tetragonal HgBr (space group #139) | GW (G0W0 from PBE) | calculated minimum direct energy gap: 3.646 eV
HfZrCN (space group Pm), -1% uniaxial strain along [010] | GGA-PBEsol | D(E) averaged from about 0.4 eV below to about 0.4 eV above E_F: 0.239 states/eV per atom | elastic strain energy: 1.802 meV per atom | σ (uniaxial, tension positive): -4.573 GPa
trigonal ZrTaSnSe6 (space group #156), +1% strain applied along the [11-20] axis | rev-vdW-DF2 | cell volume per atom: 24.5 Å3/atom
GeSb2SeTe3, two-dimensional crystal, uniaxially strained by -1% along a shortest lattice vector | r2SCAN+rVV10 (remark: doubtful) | ionisation energy: 6.02 eV
hexagonal NaSnN (space group #186), -1% strain applied along the [0001] axis | GGA-PBEsol | min. optical phonon freq. at Γ (imag. as negative): 40.29 1/cm | ⟨ε_∞⟩: 8.380 | n_∞ (orientational average): 2.895
rhombohedral GaScO3 (space group #146), using the GaAlO3 cell parameters | GGA-PBEsol | effective mass of electrons: 1.57 m0
Zn4Te3S (space group Cm), P1 order with 46% unlike pairs | PBE+D3(BJ) (remark: doubtful: it includes the strain energy of another functional's geometry) | energy difference ΔE with respect to the Cm ordered configuration: -9.616 meV per atom
trigonal Cd2ZnTe3 (space group #156) | GW (G0W0 from PBE) | calculated E_gap: 1.43 eV